First-principles data

Q: What does MS-PBEl give for LaCo$_{2}$SiGe in I4mm?
A: The density of states within about 0.4 eV of the Fermi level is 0.648 states/eV per atom.

Task: estimate the DFT-PBEsol result for La6SbAs3Se2 in C2 (on the lattice of Y6SbAs3Se2).
Answer: density of states within about 0.4 eV of the Fermi level 0.313 states/eV per atom

Task: estimate the PBEsol+SOC result for MnAl$_{2}$Pd$_{9}$ in P$\bar{3}$m1.
Answer: density of states within about 0.4 eV of the Fermi level 0.800 states/eV per atom, largest spin moment on one atom 3.803 μB and largest orbital moment on one atom, in size 0.012 μB

Q: What does DFT-PBEsol give for BaAu in P6$_{3}$/mmc?
A: The density of states within about 0.4 eV of the Fermi level is 0.757 states/eV per atom, the shear modulus (Hill average) is 7.67 GPa, the Young's modulus (Hill average) is 20.49 GPa, the elastic constant C11 is 56.03 GPa, the elastic constant C12 is 36.03 GPa and the elastic constant C13 is 6.88 GPa.

Task: estimate the SG4 result for AgPS in Pnma (+2.4% biaxial strain in the (001) plane).
Answer: density of states within about 0.4 eV of the Fermi level 0.088 states/eV per atom, energy relative to the unstrained cell 5.561 meV/atom and mean in-plane stress, positive in tension 1.828 GPa

Q: What does DFT-r2SCAN give for Zn3LaAl8 in P3m1 (on the lattice of Mg3LaAl8)?
A: The density of states within about 0.4 eV of the Fermi level is 0.430 states/eV per atom.

Task: estimate the HSE06+D3(BJ) result for Pt$_{5}$S$_{3}$Se$_{5}$Te$_{2}$ in P3m1 (remark: doubtful: it relaxed to a cell whose proportions differ from the given one's by over 8%).
Answer: density of states within about 0.4 eV of the Fermi level 0.187 states/eV per atom, shear modulus (Hill average) 47.11 GPa, Young's modulus (Hill average) 115.0 GPa, elastic constant C11 223.0 GPa, elastic constant C12 66.10 GPa and elastic constant C13 49.51 GPa

Q: What does DFT-PBEsol give for HfTa2V3N6 in P-6m2?
A: The density of states within about 0.4 eV of the Fermi level is 0.373 states/eV per atom, the shear modulus (Hill average) is 191.9 GPa, the Young's modulus (Hill average) is 482.3 GPa, the elastic constant C11 is 608.4 GPa, the elastic constant C12 is 189.9 GPa and the elastic constant C13 is 175.1 GPa.

Task: estimate the vdW-DF3-opt1 result for Zn9Al2Ga in P-1.
Answer: density of states within about 0.4 eV of the Fermi level 0.279 states/eV per atom

Task: estimate the BEEF-vdW result for Ta$_{6}$C$_{5}$ in C2/m (under biaxial strain of +2% in the (001) plane).
Answer: density of states within about 0.4 eV of the Fermi level 0.332 states/eV per atom, energy relative to the unstrained cell 14.71 meV/atom and mean in-plane stress, positive in tension 9.515 GPa

Task: estimate the DFT-PBEsol result for NiPd$_{3}$Si$_{8}$ in Pm$\bar{3}$m (remark: doubtful).
Answer: density of states within about 0.4 eV of the Fermi level 0.323 states/eV per atom and energy of mixing from NiSi2 and PdSi2 in the Fm-3m structure 8.642 meV/atom

Task: estimate the DFT-PBEsol result for PtRh in R$\bar{3}$m.
Answer: density of states within about 0.4 eV of the Fermi level 1.543 states/eV per atom and highest zone-centre vibration of the computed cell 232.8 cm⁻¹

Q: What does r2SCAN+SOC give for Ir2ZnGa in I4/mmm?
A: The density of states within about 0.4 eV of the Fermi level is 0.302 states/eV per atom.

Task: estimate the DFT-r2SCAN result for Ta3WNi2 in Fmm2.
Answer: density of states within about 0.4 eV of the Fermi level 0.800 states/eV per atom, highest zone-centre vibration of the computed cell 353.1 cm⁻¹ and energy of mixing from W2Ni and Ta2Ni in the I4/mcm structure -13.49 meV/atom

Q: What does DFT-HSE06 give for Zr$_{2}$In in P6$_{3}$/mmc?
A: The density of states within about 0.4 eV of the Fermi level is 0.774 states/eV per atom, the shear modulus (Hill average) is 52.52 GPa, the Young's modulus (Hill average) is 135.2 GPa, the elastic constant C11 is 180.3 GPa, the elastic constant C12 is 100.1 GPa and the elastic constant C13 is 45.29 GPa.

Task: estimate the SOGGA result for La3AuGa2 in P4/mmm.
Answer: density of states within about 0.4 eV of the Fermi level 0.781 states/eV per atom

Q: What does HSE06+D3(BJ) give for Mo$_{3}$SnS$_{7}$Te in P3m1?
A: The density of states within about 0.4 eV of the Fermi level is 0.055 states/eV per atom, the shear modulus (Hill average) is 34.85 GPa, the Young's modulus (Hill average) is 88.84 GPa, the elastic constant C11 is 223.0 GPa, the elastic constant C12 is 62.44 GPa and the elastic constant C13 is 11.36 GPa.

Q: What does LAK give for MnGaSn in I4mm (under biaxial strain of +1.5% in the (001) plane)?
A: The density of states within about 0.4 eV of the Fermi level is 0.496 states/eV per atom and the largest spin moment on one atom is 3.907 μB.

Q: What does r2SCAN+D3(BJ)-ATM+SOC give for Ti$_{2}$ZnAl$_{3}$ in P6$_{3}$/mmc?
A: The density of states within about 0.4 eV of the Fermi level is 0.601 states/eV per atom.

Q: What does AM05 give for ZrTi$_{3}$Mo$_{6}$Cr$_{2}$ in R3m?
A: The density of states within about 0.4 eV of the Fermi level is 0.706 states/eV per atom.

Task: estimate the DFT-HSE06 result for SnPb$_{5}$C$_{2}$ in I$\bar{4}$.
Answer: density of states within about 0.4 eV of the Fermi level 0.204 states/eV per atom

Task: estimate the r2SCAN+SOC result for HfV$_{2}$Rh$_{9}$ in P$\bar{3}$m1.
Answer: density of states within about 0.4 eV of the Fermi level 0.676 states/eV per atom

Q: What does revTPSS give for WCr$_{2}$ in Fmmm?
A: The density of states within about 0.4 eV of the Fermi level is 0.703 states/eV per atom.

Q: What does r2SCAN+rVV10 give for rock-salt VC?
A: The density of states within about 0.4 eV of the Fermi level is 0.541 states/eV per atom.

Q: What does r2SCAN+rVV10+SOC give for In2Al4N3As3 in P3m1 (on the lattice of Ga2Al4N3As3)?
A: The density of states within about 0.4 eV of the Fermi level is 0.072 states/eV per atom.

Task: estimate the DFT-HSE06 result for NiBiTe in P3m1.
Answer: density of states within about 0.4 eV of the Fermi level 0.338 states/eV per atom

Q: What does DFT-PBEsol give for Sr2MnO3 in Immm?
A: The density of states within about 0.4 eV of the Fermi level is 0.170 states/eV per atom, the spin polarisation near the Fermi level is -33.07 % and the largest spin moment on one atom is 2.754 μB.

Task: estimate the BEEF-vdW result for MnCoNi$_{2}$Te$_{8}$ in C2/m (remark: not the ground state).
Answer: density of states within about 0.4 eV of the Fermi level 0.579 states/eV per atom, spin polarisation near the Fermi level -6.07 %, largest spin moment on one atom 3.008 μB and energy of mixing from CoNiTe4 and MnNiTe4 in the P2/m structure 6.711 meV/atom

Task: estimate the DFT-HSE06 result for Ta$_{4}$NbBi in Amm2.
Answer: density of states within about 0.4 eV of the Fermi level 0.505 states/eV per atom, highest zone-centre vibration of the computed cell 223.9 cm⁻¹ and energy of mixing from Nb5Bi and Ta5Bi in the Cmmm structure 3.352 meV/atom

Q: What does DFT (LDA) give for Li3MgSc4Pt4 in P-1?
A: The density of states within about 0.4 eV of the Fermi level is 0.615 states/eV per atom.

Q: What does LAK give for Ba$_{3}$GaO$_{5}$ in I4/mcm?
A: The density of states within about 0.4 eV of the Fermi level is 1.045 states/eV per atom.

Q: What does PBEsol+SOC give for TaAgPd in Ama2?
A: The density of states within about 0.4 eV of the Fermi level is 0.528 states/eV per atom.